{"compound": "gas-phase dissociative ionization e⁻ + SnHEt → SnH⁺ + C2H5 + 2 e⁻", "method": "PBE0-D3(BJ)//ωB97X-D3(BJ)", "remark": "not checked against measurements", "0 K thermochemical limit for the reaction [eV]": 9.39}
{"compound": "gas-phase dissociative electron attachment e⁻ + Et2S → CH3CH2SCH2 + CH3⁻", "system": "parent molecule: diethyl sulfide", "method": "CCSD(T)//ωB97X-D3(BJ)", "remark": "not checked against measurements", "0 K thermochemical limit for the reaction [eV]": 3.39}
{"compound": "gas-phase dissociative ionization e⁻ + CNMe → CN + CH3⁺ + 2 e⁻", "system": "parent molecule: methyl isocyanide", "method": "PBE0-D3(BJ)//ωB97X-D3(BJ)", "0 K thermochemical limit for the reaction [eV]": 14.36}
{"compound": "the gas-phase dissociative ionization e⁻ + BMe2(NH2) → BMe2⁺ + NH2 + 2 e⁻", "method": "CCSD(T)//ωB97X-D3(BJ)", "remark": "not checked against measurements", "0 K thermochemical limit for the reaction [eV]": 11.88}